Calculated properties

orthorhombic Y₂MnNiCo₂ intermetallic (space group Pmna), periodic 2/2 multilayer by DFT-PBEsol => mass per unit volume 7.660 g/cm^3, ⟨dNN⟩ 2.615 angstrom, cell length a 4.958 angstrom, b-axis length 10.21 angstrom, cell parameter along the c axis 7.013 angstrom, average distance between Mn and its 6 nearest neighbours 2.480 angstrom
tetragonal cadmium magnesium nitride (Cd₂MgN₂) (space group I4/mmm) by DFT-PBEsol => mass per unit volume 6.139 g/cm^3, ⟨dNN⟩ 2.123 angstrom, cell length a 3.385 angstrom, cell parameter along the c axis 13.09 angstrom, average distance between Mg and its 2 nearest neighbours 1.957 angstrom
NbSF2 (space group P4/mmm) by DFT-PBEsol => mass per unit volume 3.520 g/cm^3, ⟨dNN⟩ 2.105 angstrom, cell length a 4.052 angstrom, cell parameter along the c axis 4.682 angstrom, average distance between Nb and its 4 nearest neighbours 2.026 angstrom
tetragonal scandium aluminum gallium nitride (Sc₄AlGaN₆) (space group P4/mmm), periodic 1/1 multilayer by DFT-PBEsol => mass per unit volume 4.731 g/cm^3, ⟨dNN⟩ 2.124 angstrom, cell length a 3.112 angstrom, cell parameter along the c axis 13.07 angstrom, average distance between Ga and its 6 nearest neighbours 2.188 angstrom, average distance between Al and its 6 nearest neighbours 2.157 angstrom